dissociation of cyclo[C(CH2)CCHCHCH]* into cyclo[C(CH2)CCCHCH]* and H* on Sc/Si-terminated ScSi(010) (c < a < b setting) by harmonic transition-state theory on r2SCAN+rVV10//rev-vdW-DF2 (remark: the same calculation in rev-vdW-DF2 missed its lab check on barriers) -> base-10 logarithm of the forward reaction rate constant in s⁻¹ at 200 °C -1.2, base-10 logarithm of the forward reaction rate constant in s⁻¹ at 300 °C 1.3, base-10 logarithm of the forward reaction rate constant in s⁻¹ at 400 °C 3.1, common logarithm of the rate constant of the back reaction in s⁻¹ per site, at 300 °C and unit coverages 1.7
pristine α-Al2O3(0001), reaction MoF6 → MoF5* + F* (dissociative adsorption), slab model with a 1.37 nm² lateral cell by rev-vdW-DF2//r2SCAN+rVV10 (remark: not checked against measurements; other bonds change too) -> reaction energy relative to the separated reactants -4.00 eV
HfO2/SiO2 on Si(110), Si dangling bond (backed by three Si, a centre of the Pb family) (charge 0; spin moment 1 μB; 0.9 Å into the Si from the Si/SiO2 interface at the channel's upper face; nearest its centre are Si at 0.0 Å, Si at 2.3 Å and Si at 2.3 Å) in a stack by PBEsol on HSE06 geometries (remark: atoms' shifts narrowly missed their lab check; one small model of the interface) -> defect-induced Si 2p BE shift in the initial-state approximation (one atom, 3.6 Å from the defect center) 0.00 eV, defect-induced O 1s BE shift in the initial-state approximation (one atom, 3.7 Å from the defect center) 0.02 eV, initial-state Si 2p core-level shift (CLS) in binding energy due to the defect for a single atom at 3.7 Å from its centre (lower in value of 2 inequivalent sites there) 0.02 eV, initial-state Si 2p core-electron binding energy shift (ΔCEBE) induced by the defect on one atom lying 3.7 Å from its centre, the higher in value of 2 classes at that radius 0.11 eV, defect-induced initial-state Si 2p binding-energy shift averaged over 2 atoms 3.8 Å from the defect center (lower-valued of 2 site types at that distance) -0.02 eV, initial-state Si 2p core-electron binding energy shift (ΔCEBE) induced by the defect on one atom lying 3.8 Å from its centre, the higher in value of 2 classes at that radius 0.05 eV
the Σ11 (113)[1-10] symmetric tilt grain boundary in CsCl-type RhAl by r²SCAN -> minimum Al–Al separation 2.79 Å, minimum Al-Rh internuclear distance 2.42 Å, minimum Rh–Rh separation 2.59 Å
wurtzite-type GaN with strontium substituted on 4.17% and zirconium on 4.17% of the cation sites, stress-free, Ga44Sr2Zr2N48 SQS supercell, one configuration by HSE (remark: the same calculation in r2SCAN+rVV10 missed its lab check) -> ε∞,⊥ 5.26, optical dielectric constant along the c-axis 5.42
tantalum metal (Ta) (Im-3m), exchange of a host Ta atom with a neighboring Ta vacancy, jump vector (0.5, 0.5, 0.5) in fractional coordinates, jump length 2.86 Å by PBEsol + a wind-force scattering model (remark: the same calculation in r2SCAN missed its lab check; its sign is often wrong in transition metals) -> electromigration wind-force coefficient K, Z*_wind × ρ, with j parallel to the jump vector (negative = force in the direction of electron flow) 105 μΩ·cm
1T-platinum ditelluride by GGA-PBEsol (remark: without dispersion, so weakly bound layers or chains may lie too far apart) -> a-axis length 4.044 Å, cell length c 5.141 Å; vs experimental value: a = 4.026, c = 5.221 Å (Cd(OH)2 type, 293 K, X-ray powder diffraction)
amorphous InGaZnO4 with 6.9 OH per nm², reaction O-AlMeCl* + H2O → O-AlCl(OH)* + CH4 (co-reactant's ligand exchange; following O-H* + AlMe2Cl → O-AlMeCl* + CH4; the grafted Al is bonded to one O and one OH of the surface), 1.16 nm² cell by r2SCAN+rVV10 (remark: this method missed its lab check on barriers; a higher saddle may lie on the way; one patch of a glass that a learned potential made; other bonds change too; the barrier may be largely the molecule's release from another site) -> Ea from the adsorbed state 1.27 eV, transition state energy with respect to the isolated reactants 0.32 eV, ΔE‡_rev (adsorbed products) 2.08 eV, energetic span δE, max(Ej − Ei) with state j after state i, desorption included 1.27 eV
the gas-phase reaction MoOCl4 + SiF(OH)(OSiH3)2 → MoO(OSiF(OSiH3)2)Cl3 + HCl, second reactant: a molecular model of a silanol beside a fluoride; surface modeled: silica by transition-state theory with Eckart tunneling on PW6B95-D3(BJ)//ωB97X-D3(BJ) (remark: not checked against measurements) -> common logarithm of the high-pressure limiting rate coefficient in cm³ molecule⁻¹ s⁻¹ at 100 °C -18.2, common logarithm of the high-pressure limiting rate coefficient in cm³ molecule⁻¹ s⁻¹ at 200 °C -17.9, common logarithm of the high-pressure limiting rate coefficient in cm³ molecule⁻¹ s⁻¹ at 300 °C -17.7, common logarithm of the high-pressure limiting rate coefficient in cm³ molecule⁻¹ s⁻¹ at 400 °C -17.5
clean (110) surface of molybdenum, Ti atom (in Cl2Ti; bonded to 2 Cl, and to 4 Mo of the surface) of reacted TiCl4 (split into Cl2Ti (on Mo) and 2 × Cl (on Mo)), adsorption density 0.89 nm⁻² by r2SCAN ΔSCF on r2SCAN+rVV10 geometries (remark: not checked against measurements; other products may be lower; less sure for a transition metal in a compound) -> work-function-corrected Ti 2p3/2 binding energy shift vs. Ti with 4 bonded Cl neighbours in TiCl4 vapour (Φ of the adsorbate-free surface added) -6.15 eV, initial-state component of the Ti 2p3/2 XPS chemical shift with respect to Ti coordinated by 4 Cl in gaseous TiCl4, after addition of the adsorbate-free substrate's work function -2.47 eV, core-hole screening part of ΔEB(Ti 2p3/2) relative to Ti coordinated by 4 Cl in TiCl4(g), with the adsorbate-free work function Φ added -3.68 eV
atomic hydrogen adsorbed as a layer on Hf/N-terminated HfN(100), slab area 1.03 × 10⁻¹⁴ cm² per cell by RPBE//rev-vdW-DF2 (remark: not checked against measurements; the program warned about an electronic state) -> adsorbate formation energy averaged over the layer, 1.0 nm⁻², with the chemical potential set by H2(g) -0.36 eV, adsorbate formation energy averaged over the layer, 3.9 nm⁻², with the chemical potential set by H2(g) -0.24 eV, adsorbate formation energy averaged over the layer, 9.7 nm⁻², with the chemical potential set by H2(g) -0.16 eV, adsorbate formation energy averaged over the layer, 11.7 nm⁻², with the chemical potential set by H2(g) -0.16 eV, adsorbate formation energy averaged over the layer, 13.6 nm⁻², with the chemical potential set by H2(g) -0.17 eV, adsorbate formation energy averaged over the layer, 15.6 nm⁻², with the chemical potential set by H2(g) -0.17 eV
hydroxylated monoclinic HfO2(-111) surface (2.3 terminal OH/nm², 2.3 bridging OH/nm²), surface O atom (bonded to H and Hf, and to Al of the adsorbate; donating an H bond to O; level with the adsorbate-free surface's top heavy atom) beside intact adsorbed AlMe2Cl, adsorption density 0.76 nm⁻² by r2SCAN on r2SCAN+rVV10 geometries -> ground-state partial charge on O from Bader analysis -1.48 e, Bader charge of O with the core hole (hole charge included) -1.06 e
gas-phase reaction Zr(OMe)4(NH2Me) → Zr(OMe)4 + MeNH2 by ωB97M(2)//PBE0-D3(BJ) (remark: not checked against measurements) -> bond dissociation enthalpy (BDE) at 298 K 64.1 kJ/mol
gas-phase reaction BCl2(OSiH3) → BCl(OSiH3) + Cl by a collision-limit estimate on CCSD(T)//PBE0-D3(BJ) (remark: not checked against measurements) -> maximum possible log10 k∞ at 200 °C, k∞ in s⁻¹ -37.2, maximum possible log10 k∞ at 300 °C, k∞ in s⁻¹ -27.7, maximum possible log10 k∞ at 400 °C, k∞ in s⁻¹ -21.1
Hf adatom on a freestanding 2H-MoS2 monolayer by rev-vdW-DF2 (remark: the same atoms are lower as another defect; not checked against measurements) -> binding energy of the free neutral atom to the sheet (positive if bound) 2.91 eV
low quartz (silicon dioxide), cadmium at the silicon position, total spin moment of 0 μB in the 0 charge state and 1 μB in the -1 charge state by DD-r2SCAN (remark: it has rearranged away from the named sites; a lower electronic state was found; the carrier changes its orbital on the way; one vibration describes it poorly; from an extrapolated curve; such barriers missed their lab check, and real ones can be far lower) -> classical barrier for hole capture at charge state -1 (configuration-coordinate diagram) 1.46 eV